Computed values

Calculations on ordered AlP₀.₄As₀.₆ (space group I4̄m2) with DFT-PBEsol yield a min. optical phonon freq. at Γ (imag. as negative) of 74.46 cm⁻¹, an average electronic part of the relative permittivity of 9.008, an orientation-averaged phonon thermal conductivity at 300 K of 35.86 W/m·K, an in-plane (⊥ c) lattice thermal conductivity at 300 K of 42.27 W/m·K, a κ_l,avg (300 K, no isotope scattering) of 35.86 W/m·K and a polarization-averaged long-wavelength refractive index of 3.001.
With DFT-PBEsol, we obtain for La₂Ir₂Au (space group Immm) a min. optical phonon freq. at Γ (imag. as negative) of 53.78 cm⁻¹.
Calculations on Ru2Ir (space group P-6m2) with DFT-r2SCAN yield a min. optical phonon freq. at Γ (imag. as negative) of 80.68 cm⁻¹.
With DFT-r2SCAN, we obtain for AgCd₂GaTe₄ (space group I4̄2m) ((001) in-plane biaxial strain of -0.5%) a min. optical phonon freq. at Γ (imag. as negative) of 32.25 cm⁻¹.
With PET-OMat-S (machine-learned potential), we obtain for Be3Zn2S5 (space group R3m) a min. optical phonon freq. at Γ (imag. as negative) of 59.23 cm⁻¹.
With SOGGA, we obtain for HfPt (space group P4/nmm) a min. optical phonon freq. at Γ (imag. as negative) of 72.90 cm⁻¹.
With DFT-PBEsol, we obtain for WTaNbAl₉ (space group Fmm2) a min. optical phonon freq. at Γ (imag. as negative) of 67.75 cm⁻¹, an electron-phonon mass enhancement parameter λ of 0.526 and an electronic MFP λ_e (T = 300 K) of 5.298 nm.
Calculations on ordered K₀.₂Na₀.₈Cl (space group R3̄m) with DFT-r2SCAN yield a min. optical phonon freq. at Γ (imag. as negative) of 56.32 cm⁻¹.
Calculations on PdSbAs (space group Pmn2₁) with DFT-PBEsol yield a min. optical phonon freq. at Γ (imag. as negative) of 78.70 cm⁻¹.
Calculations on MgHfF₆ (space group R3̄) (at the lattice parameters of MgTiF₆) with DFT-PBEsol yield a min. optical phonon freq. at Γ (imag. as negative) of 73.59 cm⁻¹.
With SevenNet-0 (machine-learned potential), we obtain for YSc3C2Te2 (space group P3m1) a min. optical phonon freq. at Γ (imag. as negative) of 71.65 cm⁻¹.
With PET-OMAD-S (machine-learned potential), we obtain for yttrium diboride (space group I4/mmm) a min. optical phonon freq. at Γ (imag. as negative) of 192.1 cm⁻¹.
Calculations on ScTiFe₄ (space group F4̄3m) with PET-OMat-S (machine-learned potential) yield a min. optical phonon freq. at Γ (imag. as negative) of 184.4 cm⁻¹.
With DFT-PBEsol, we obtain for Cu₃Ni₄Ge₂ (space group P3̄m1) a min. optical phonon freq. at Γ (imag. as negative) of 84.84 cm⁻¹.
Calculations on AuNO2F6 (space group P2/m) (at 1.5 GPa) with HSE06+D3(BJ) yield a min. optical phonon freq. at Γ (imag. as negative) of 50.46 cm⁻¹.
With DFT-PBEsol, we obtain for tin sesquioxide (space group P2₁/c) (at the lattice parameters of Pb₂O₃) a min. optical phonon freq. at Γ (imag. as negative) of 57.23 cm⁻¹, an average electronic part of the relative permittivity of 6.368 and a polarization-averaged long-wavelength refractive index of 2.523.
Calculations on copper(II) phosphide (space group P4̄m2) with DFT-PBEsol yield a min. optical phonon freq. at Γ (imag. as negative) of 74.00 cm⁻¹.
Calculations on ordered Mg₀.₂Cd₀.₈Se (space group R3m) with DFT-HSE06 yield a min. optical phonon freq. at Γ (imag. as negative) of 26.00 cm⁻¹.
Calculations on Ti3InN (space group Pm-3m) (+2% biaxial strain in the (001) plane) with vdW-DF3-opt1 yield a min. optical phonon freq. at Γ (imag. as negative) of 157.4 cm⁻¹.
With DFT-HSE06, we obtain for half-Heusler NbIrGe (space group F-43m) a min. optical phonon freq. at Γ (imag. as negative) of 207.3 cm⁻¹.
With DFT-PBEsol, we obtain for fergusonite lanthanum niobate (space group C2/c) ((001) in-plane biaxial strain of -2.4%) a min. optical phonon freq. at Γ (imag. as negative) of 116.1 cm⁻¹, an average electronic part of the relative permittivity of 5.061 and a polarization-averaged long-wavelength refractive index of 2.250. As measured, unstrained LaNbO4 (C2/c) has a refractive index of 2.2 (at 589 nm, greatest principal value).
With MACE-MPA-0 (machine-learned potential), we obtain for Ge₃C (space group R3̄m) ((0001) in-plane biaxial strain of +2.4%, no out-of-plane cell relaxation) a min. optical phonon freq. at Γ (imag. as negative) of 37.11 cm⁻¹.
With rigid-ion Morse (force field), we obtain for Ca2SiGeO6 (space group Fm-3m) a min. optical phonon freq. at Γ (imag. as negative) of -54.69 cm⁻¹.
With DFT-PBEsol, we obtain for SnS2 (space group Fd-3m) a min. optical phonon freq. at Γ (imag. as negative) of 57.55 cm⁻¹.